Q: What does r²SCAN+U give for the (100) surface of Ba2CoMoO6 (space group Fm-3m) (ending in half a plane of Ba over O)?
A: The tensile surface stress averaged over directions is 2.2 N/m.

Q: What does r2SCAN meta-GGA give for CaMgAu(101) (space group Pnma) (top layer CaAu, then Ca)?
A: The tensile surface stress averaged over directions is 0.6 N/m.

Task: estimate the r²SCAN+rVV10 result for the (001) surface of LiEuSb (space group Pnma) (ending in Eu over Sb).
Answer: tensile surface stress averaged over directions 0.2 N/m

Task: estimate the r2SCAN meta-GGA result for TaW(111) (space group Fd-3m) (top layer Ta, then W).
Answer: tensile surface stress averaged over directions 2.7 N/m

Task: estimate the r2SCAN meta-GGA result for Zr5C4O(10-110) (space group R-3m) (top layer Zr5C4O, then Zr5C4O).
Answer: tensile surface stress averaged over directions 2.4 N/m

Task: estimate the r2SCAN meta-GGA result for Ca2Zn3Si(010) (space group Fmmm) (top layer a half-occupied layer of CaZn2, then CaZnSi).
Answer: tensile surface stress averaged over directions 0.7 N/m

Q: What does r2SCAN meta-GGA give for Pd9Te4(110) (space group P2_1/c) (top layer 3 Pd, then Pd)?
A: The tensile surface stress averaged over directions is 1.3 N/m.

Q: What does r2SCAN meta-GGA give for the (010) surface of Fe3Pd2Pt (space group Cmmm) (ending in FePd over FePt)?
A: The tensile surface stress averaged over directions is 1.4 N/m.

Task: estimate the r²SCAN+rVV10 result for Cs4TlSbCl12(112) (space group I4_1/amd) (top layer Cs2Cl6, then TlSb).
Answer: tensile surface stress averaged over directions 0.0 N/m

Q: What does r2SCAN meta-GGA give for CuAl2-type Zr2Ni(110) (top layer a half-occupied layer of Zr, then Zr)?
A: The tensile surface stress averaged over directions is 1.2 N/m.

Task: estimate the r2SCAN meta-GGA result for Ti4MoC4(001) (space group I4/m) (top layer Ti4MoC4, then Ti4MoC4).
Answer: tensile surface stress averaged over directions 3.2 N/m

Q: What does r²SCAN+rVV10 give for Rb3Au3Sb2(0001) (space group R-3m) (top layer a half-occupied layer of Rb, then Sb)?
A: The tensile surface stress averaged over directions is -0.2 N/m.